First-principles data

RPBE on rescaled r²SCAN geometries predicts that a free-standing 1.71 nm thick (0001) film of hexagonal elemental ruthenium (P6₃/mmc, #194) (8 atomic layers, 300 K, current along [1-100]) (remark: not checked against measurements) has a ballistic conductance per width (Fermi level shifted by -0.2 eV) of 33.8 G₀/nm, a ballistic conductance per width (Fermi level shifted by -0.1 eV) of 33.4 G₀/nm, a ballistic conductance per width (Fermi level shifted by +0.1 eV) of 33.0 G₀/nm and a ballistic conductance per width (Fermi level shifted by +0.2 eV) of 34.4 G₀/nm.
RPBE on rescaled r²SCAN geometries predicts that a free-standing 0.69 nm thick (111) film of cubic aluminium (Fm3̄m, #225) (3 atomic layers, with 7.3 O atoms/nm² adsorbed in an ordered layer on the top face, 300 K, current along [1-21]) (remark: not checked against measurements) has a ballistic conductance per width (Fermi level shifted by -0.2 eV) of 6.90 G₀/nm, a ballistic conductance per width (Fermi level shifted by -0.1 eV) of 6.75 G₀/nm, a ballistic conductance per width (Fermi level shifted by +0.1 eV) of 5.62 G₀/nm and a ballistic conductance per width (Fermi level shifted by +0.2 eV) of 5.12 G₀/nm.
RPBE on rescaled r²SCAN geometries predicts that a free-standing 0.88 nm thick (111) film of cubic elemental rhodium (Fm3̄m, #225) (4 atomic layers, 300 K, current along [1-21]) (remark: not checked against measurements) has a ballistic conductance per width (Fermi level shifted by -0.2 eV) of 21.9 G₀/nm, a ballistic conductance per width (Fermi level shifted by -0.1 eV) of 21.4 G₀/nm, a ballistic conductance per width (Fermi level shifted by +0.1 eV) of 19.5 G₀/nm and a ballistic conductance per width (Fermi level shifted by +0.2 eV) of 19.5 G₀/nm.
PBEsol on rescaled r²SCAN geometries gives a free-standing 1.94 nm thick (100) film of cubic ruthenium monoaluminide (Pm3̄m, #221) (13 atomic layers, both faces Al-terminated, 300 K, current along [010]) (remark: not checked against measurements) a ballistic conductance per width of 25.4 G₀/nm, a ballistic conductance per cross-sectional area of 1.02 ×10¹⁵ S/m², a ratio to the bulk's ballistic conductance per area of 0.796 and a ratio to the bulk's conductivity (at the same constant relaxation time) of 0.751.
PBEsol + non-self-consistent spin-orbit coupling on rescaled r²SCAN geometries gives a free-standing 2.34 nm thick (110) film of Ta (Im-3m) (10 atomic layers, 300 K, current along [001]) (remark: not checked against measurements) a ballistic conductance per width of 51.4 G₀/nm, a ballistic conductance per cross-sectional area of 1.71 ×10¹⁵ S/m², a ratio to the bulk's ballistic conductance per area of 0.920 and a ratio to the bulk's conductivity (at the same constant relaxation time) of 0.816.
PBEsol on rescaled r²SCAN geometries predicts that a free-standing 1.84 nm thick (111) film of cubic cobalt disilicide (Fm3̄m, #225) (18 atomic layers, both faces Si-terminated and cut 0.77 Å above the next Co layer, with 8.2 H atoms/nm² adsorbed in an ordered layer on the top face, 300 K, current along [1-21]) (remark: not checked against measurements) has a ballistic conductance per width (Fermi level shifted by -0.2 eV) of 17.5 G₀/nm, a ballistic conductance per width (Fermi level shifted by -0.1 eV) of 16.1 G₀/nm, a ballistic conductance per width (Fermi level shifted by +0.1 eV) of 15.5 G₀/nm and a ballistic conductance per width (Fermi level shifted by +0.2 eV) of 14.4 G₀/nm.
RPBE on rescaled r²SCAN geometries predicts that a free-standing 1.18 nm thick (111) film of cubic scandium trialuminide (Pm3̄m, #221) (5 atomic layers, with 3.5 Cl atoms/nm² adsorbed in an ordered layer on the top face, 300 K, current along [10-1]) (remark: not checked against measurements) has a ballistic conductance per width of 4.29 G₀/nm, a ballistic conductance per cross-sectional area of 0.278 ×10¹⁵ S/m², a ratio to the bulk's ballistic conductance per area of 0.496, a ratio to the bulk's conductivity (at the same constant relaxation time) of 0.214 and a ratio to the clean film's ballistic conductance (along the same crystal direction) of 0.813.
RPBE on rescaled r²SCAN geometries gives a free-standing 0.67 nm thick (110) film of cubic molybdenum (Im3̄m, #229) (3 atomic layers, 300 K, current along [001]) (remark: not checked against measurements) a ballistic conductance per width (Fermi level shifted by -0.2 eV) of 15.1 G₀/nm, a ballistic conductance per width (Fermi level shifted by -0.1 eV) of 13.6 G₀/nm, a ballistic conductance per width (Fermi level shifted by +0.1 eV) of 13.8 G₀/nm and a ballistic conductance per width (Fermi level shifted by +0.2 eV) of 14.4 G₀/nm.
RPBE on rescaled PBEsol geometries gives a free-standing 0.4 nm thick (110) film of cubic cobalt monoaluminide (Pm3̄m, #221) (2 atomic layers, 300 K, current along [001]) (remark: not checked against measurements; functionals differ widely on its moments) a ballistic conductance per width (Fermi level shifted by -0.2 eV) of 8.39 G₀/nm, a ballistic conductance per width (Fermi level shifted by -0.1 eV) of 7.93 G₀/nm, a ballistic conductance per width (Fermi level shifted by +0.1 eV) of 8.03 G₀/nm and a ballistic conductance per width (Fermi level shifted by +0.2 eV) of 8.28 G₀/nm.
r2SCAN predicts that a free-standing 1.12 nm thick (10-10) film of MoP (P-6m2) (8 atomic layers, unlike faces with the top one P-terminated, with 9.7 N atoms/nm² adsorbed in an ordered layer on the top face, 300 K, current along [0001]) (remark: not checked against measurements; the adsorbed layer is unstable against desorbing as molecules) has a ballistic conductance per width (Fermi level shifted by -0.2 eV) of 10.3 G₀/nm, a ballistic conductance per width (Fermi level shifted by -0.1 eV) of 10.3 G₀/nm, a ballistic conductance per width (Fermi level shifted by +0.1 eV) of 8.60 G₀/nm and a ballistic conductance per width (Fermi level shifted by +0.2 eV) of 8.60 G₀/nm.
r2SCAN gives a free-standing 0.96 nm thick (100) film of cubic iridium (Fm3̄m, #225) (5 atomic layers, 300 K, current along [011]) (remark: not checked against measurements) a ballistic conductance per width (Fermi level shifted by -0.2 eV) of 21.2 G₀/nm, a ballistic conductance per width (Fermi level shifted by -0.1 eV) of 21.0 G₀/nm, a ballistic conductance per width (Fermi level shifted by +0.1 eV) of 20.8 G₀/nm and a ballistic conductance per width (Fermi level shifted by +0.2 eV) of 21.2 G₀/nm.
PBEsol on rescaled r²SCAN geometries gives a free-standing 1.09 nm thick (111) film of cubic ruthenium monosilicide (Pm3̄m, #221) (13 atomic layers, both faces Si-terminated, 300 K, current along [10-1]) (remark: not checked against measurements) a ballistic conductance per width of 7.09 G₀/nm, a ballistic conductance per cross-sectional area of 0.503 ×10¹⁵ S/m², a ratio to the bulk's ballistic conductance per area of 1.11 and a ratio to the bulk's conductivity (at the same constant relaxation time) of 0.813.
r2SCAN gives a free-standing 3.04 nm thick (100) film of cubic copper (Fm3̄m, #225) (17 atomic layers, 300 K, current along [001]) (remark: not checked against measurements) a ballistic conductance per width (Fermi level shifted by -0.2 eV) of 40.4 G₀/nm, a ballistic conductance per width (Fermi level shifted by -0.1 eV) of 41.1 G₀/nm, a ballistic conductance per width (Fermi level shifted by +0.1 eV) of 42.8 G₀/nm and a ballistic conductance per width (Fermi level shifted by +0.2 eV) of 43.0 G₀/nm.
PBEsol + non-self-consistent spin-orbit coupling on rescaled r²SCAN geometries gives a free-standing 0.39 nm thick (001) film of tetragonal moly disilicide (I4/mmm, #139) (3 atomic layers, both faces Si-terminated and cut 1.29 Å above the next Mo layer, 300 K, current along [110]) (remark: not checked against measurements; the relaxation wasn't fully converged; functionals differ widely on its moments; run without spin, though it may be magnetic) a ballistic conductance per width of 7.35 G₀/nm, a ballistic conductance per cross-sectional area of 1.46 ×10¹⁵ S/m², a ratio to the bulk's ballistic conductance per area of 12.1 and a ratio to the bulk's conductivity (at the same constant relaxation time) of 10.1.
RPBE on rescaled r²SCAN geometries gives a free-standing 0.9 nm thick (0001) film of hexagonal dipalladium silicide (P6̄2m, #189) (5 atomic layers, both faces Pd/Si-terminated and cut 1.75 Å above the next Pd/Si layer, 300 K, current along [1-100]) (remark: not checked against measurements) a ballistic conductance per width (Fermi level shifted by -0.2 eV) of 4.66 G₀/nm, a ballistic conductance per width (Fermi level shifted by -0.1 eV) of 3.30 G₀/nm, a ballistic conductance per width (Fermi level shifted by +0.1 eV) of 4.53 G₀/nm and a ballistic conductance per width (Fermi level shifted by +0.2 eV) of 5.17 G₀/nm.
RPBE on rescaled r²SCAN geometries gives a free-standing 0.42 nm thick (110) film of cubic rhodium aluminide (Pm3̄m, #221) (2 atomic layers, 300 K, current along [001]) (remark: not checked against measurements) a ballistic conductance per width (Fermi level shifted by -0.2 eV) of 5.33 G₀/nm, a ballistic conductance per width (Fermi level shifted by -0.1 eV) of 4.94 G₀/nm, a ballistic conductance per width (Fermi level shifted by +0.1 eV) of 4.62 G₀/nm and a ballistic conductance per width (Fermi level shifted by +0.2 eV) of 4.71 G₀/nm.
r2SCAN gives a free-standing 3.06 nm thick (111) film of cubic titanium(III) nitride (Fm3̄m, #225) (25 atomic layers, both faces Ti-terminated, 300 K, current along [10-1]) (remark: not checked against measurements; magnetic here, unlike the bulk, perhaps spuriously) a ballistic conductance per width (Fermi level shifted by -0.2 eV) of 25.9 G₀/nm, a ballistic conductance per width (Fermi level shifted by -0.1 eV) of 27.3 G₀/nm, a ballistic conductance per width (Fermi level shifted by +0.1 eV) of 29.5 G₀/nm and a ballistic conductance per width (Fermi level shifted by +0.2 eV) of 31.0 G₀/nm.
r2SCAN gives a free-standing 1.75 nm thick (100) film of cubic cobalt monosilicide (P2₁3, #198) (32 atomic layers, both faces Co/Si-terminated and cut 1.32 Å above the next Co/Si layer, 300 K, current along the less conductive in-plane <100> axis) (remark: not checked against measurements; magnetic here, unlike the bulk, perhaps spuriously; functionals differ widely on its moments) a ballistic conductance per width of 3.69 G₀/nm, a ballistic conductance per cross-sectional area of 0.163 ×10¹⁵ S/m², a ratio to the bulk's ballistic conductance per area of 2.48, a ratio to the bulk's conductivity (at the same constant relaxation time) of 2.22 and a share of the ballistic conductance in the majority spin channel of 36 %.
PBEsol + non-self-consistent spin-orbit coupling on rescaled r²SCAN geometries gives a free-standing 1.72 nm thick (110) film of cubic PtAl (P2₁3, #198) (30 atomic layers, both faces Al-terminated and cut 0.65 Å above the next Al/Pt layer, 300 K, current along [1-10]) (remark: not checked against measurements) a ballistic conductance per width (Fermi level shifted by -0.2 eV) of 6.56 G₀/nm, a ballistic conductance per width (Fermi level shifted by -0.1 eV) of 7.30 G₀/nm, a ballistic conductance per width (Fermi level shifted by +0.1 eV) of 7.64 G₀/nm and a ballistic conductance per width (Fermi level shifted by +0.2 eV) of 7.05 G₀/nm.
RPBE on rescaled r²SCAN geometries gives a free-standing 1.21 nm thick (110) film of cubic nickel monoaluminide (Pm3̄m, #221) (6 atomic layers, with 8.6 N atoms/nm² adsorbed in an ordered layer on the top face, 300 K, current along [1-10]) (remark: not checked against measurements) a ballistic conductance per width (Fermi level shifted by -0.2 eV) of 8.25 G₀/nm, a ballistic conductance per width (Fermi level shifted by -0.1 eV) of 8.00 G₀/nm, a ballistic conductance per width (Fermi level shifted by +0.1 eV) of 8.17 G₀/nm and a ballistic conductance per width (Fermi level shifted by +0.2 eV) of 7.20 G₀/nm.
RPBE on rescaled r²SCAN geometries predicts that a free-standing 1.84 nm thick (010) film of NiSi (Pnma) (11 atomic layers, with 3.5 F atoms/nm² adsorbed in an ordered layer on the top face, 300 K, current along [100]) (remark: not checked against measurements) has a ballistic conductance per width of 12.3 G₀/nm, a ballistic conductance per cross-sectional area of 0.511 ×10¹⁵ S/m², a ratio to the bulk's ballistic conductance per area of 0.802, a ratio to the bulk's conductivity (at the same constant relaxation time) of 0.569 and a ratio to the clean film's ballistic conductance (along the same crystal direction) of 0.865.
PBEsol on rescaled r²SCAN geometries predicts that a free-standing 0.37 nm thick (10-10) film of hexagonal niobium disilicide (P6₂22, #180) (5 atomic layers, both faces Si-terminated and cut 0.66 Å above the next Si layer, 300 K, current along [0001]) (remark: not checked against measurements) has a ballistic conductance per width (Fermi level shifted by -0.2 eV) of 2.15 G₀/nm, a ballistic conductance per width (Fermi level shifted by -0.1 eV) of 1.90 G₀/nm, a ballistic conductance per width (Fermi level shifted by +0.1 eV) of 2.14 G₀/nm and a ballistic conductance per width (Fermi level shifted by +0.2 eV) of 2.94 G₀/nm.
r2SCAN predicts that a free-standing 1.19 nm thick (111) film of cubic wolfram (Im3̄m, #229) (13 atomic layers, 300 K, current along [1-21]) (remark: not checked against measurements) has a ballistic conductance per width of 7.57 G₀/nm, a ballistic conductance per cross-sectional area of 0.493 ×10¹⁵ S/m², a ratio to the bulk's ballistic conductance per area of 0.596 and a ratio to the bulk's conductivity (at the same constant relaxation time) of 0.254.
PBEsol + non-self-consistent spin-orbit coupling predicts that a free-standing 0.39 nm thick (100) film of cubic platinum (Fm3̄m, #225) (2 atomic layers, 300 K, current along [011]) (remark: not checked against measurements) has a ballistic conductance per width (Fermi level shifted by -0.2 eV) of 6.22 G₀/nm, a ballistic conductance per width (Fermi level shifted by -0.1 eV) of 6.56 G₀/nm, a ballistic conductance per width (Fermi level shifted by +0.1 eV) of 5.70 G₀/nm and a ballistic conductance per width (Fermi level shifted by +0.2 eV) of 5.31 G₀/nm.
r2SCAN predicts that a free-standing 0.65 nm thick (110) film of cubic zirconium(III) nitride (Fm3̄m, #225) (4 atomic layers, 300 K, current along [001]) (remark: not checked against measurements; magnetic here, unlike the bulk, perhaps spuriously; functionals differ widely on its moments) has a ballistic conductance per width (Fermi level shifted by -0.2 eV) of 4.79 G₀/nm, a ballistic conductance per width (Fermi level shifted by -0.1 eV) of 5.58 G₀/nm, a ballistic conductance per width (Fermi level shifted by +0.1 eV) of 6.72 G₀/nm and a ballistic conductance per width (Fermi level shifted by +0.2 eV) of 7.29 G₀/nm.
RPBE on rescaled r²SCAN geometries gives a free-standing 0.38 nm thick (110) film of cubic nickel disilicide (Fm3̄m, #225) (2 atomic layers, 300 K, current along [001]) (remark: not checked against measurements) a ballistic conductance per width (Fermi level shifted by -0.2 eV) of 3.50 G₀/nm, a ballistic conductance per width (Fermi level shifted by -0.1 eV) of 3.22 G₀/nm, a ballistic conductance per width (Fermi level shifted by +0.1 eV) of 3.84 G₀/nm and a ballistic conductance per width (Fermi level shifted by +0.2 eV) of 4.52 G₀/nm.
PBEsol on rescaled r²SCAN geometries predicts that a free-standing 0.69 nm thick (100) film of tetragonal niobium monoarsenide (I4₁md, #109) (4 atomic layers, 300 K, current along [001]) (remark: not checked against measurements; a slightly lower magnetic state may exist) has a ballistic conductance per width of 2.24 G₀/nm, a ballistic conductance per cross-sectional area of 0.252 ×10¹⁵ S/m², a ratio to the bulk's ballistic conductance per area of 11.3 and a ratio to the bulk's conductivity (at the same constant relaxation time) of 8.68.
PBEsol predicts that a free-standing 0.73 nm thick (110) film of cubic cobalt metal (Fm3̄m, #225) (6 atomic layers, 300 K, current along [001]) (remark: not checked against measurements) has a ballistic conductance per width of 12.9 G₀/nm, a ballistic conductance per cross-sectional area of 1.36 ×10¹⁵ S/m², a ratio to the bulk's ballistic conductance per area of 0.782, a ratio to the bulk's conductivity (at the same constant relaxation time) of 0.752 and a share of the ballistic conductance in the majority spin channel of 34 %.
PBEsol + non-self-consistent spin-orbit coupling on rescaled r²SCAN geometries gives a free-standing 1.71 nm thick (001) film of tetragonal tantalum monophosphide (I4₁md, #109) (12 atomic layers, unlike faces with the top one Ta-terminated, 300 K, current along the less conductive in-plane <100> axis) (remark: not checked against measurements; functionals differ widely on its moments) a ballistic conductance per width of 7.91 G₀/nm, a ballistic conductance per cross-sectional area of 0.361 ×10¹⁵ S/m², a ratio to the bulk's ballistic conductance per area of 10.1 and a ratio to the bulk's conductivity (at the same constant relaxation time) of 7.45.
RPBE on rescaled r²SCAN geometries gives a free-standing 0.47 nm thick (111) film of cubic metallic silver (Fm3̄m, #225) (2 atomic layers, 300 K, current along [10-1]) (remark: not checked against measurements) a ballistic conductance per width of 5.78 G₀/nm, a ballistic conductance per cross-sectional area of 0.922 ×10¹⁵ S/m², a ratio to the bulk's ballistic conductance per area of 1.06 and a ratio to the bulk's conductivity (at the same constant relaxation time) of 1.04.
RPBE on rescaled r²SCAN geometries predicts that a free-standing 0.41 nm thick (010) film of orthorhombic titanium disilicide (Fddd, #70) (with a the shortest axis and c the longest, 6 atomic layers, both faces Si-terminated and cut 0.72 Å above the next Ti layer, 300 K, current along [100]) (remark: not checked against measurements; partly reconstructed from the ideal cut; very sensitive to the Fermi level) has a ballistic conductance per width (Fermi level shifted by -0.2 eV) of 1.51 G₀/nm, a ballistic conductance per width (Fermi level shifted by -0.1 eV) of 1.34 G₀/nm, a ballistic conductance per width (Fermi level shifted by +0.1 eV) of 2.15 G₀/nm and a ballistic conductance per width (Fermi level shifted by +0.2 eV) of 2.93 G₀/nm.
PBEsol on rescaled r²SCAN geometries gives a free-standing 0.64 nm thick (110) film of cubic IrAl (Pm3̄m, #221) (3 atomic layers, with 7.9 N atoms/nm² adsorbed in an ordered layer on the top face, 300 K, current along [1-10]) (remark: not checked against measurements) a ballistic conductance per width (Fermi level shifted by -0.2 eV) of 6.13 G₀/nm, a ballistic conductance per width (Fermi level shifted by -0.1 eV) of 5.94 G₀/nm, a ballistic conductance per width (Fermi level shifted by +0.1 eV) of 4.64 G₀/nm and a ballistic conductance per width (Fermi level shifted by +0.2 eV) of 3.86 G₀/nm.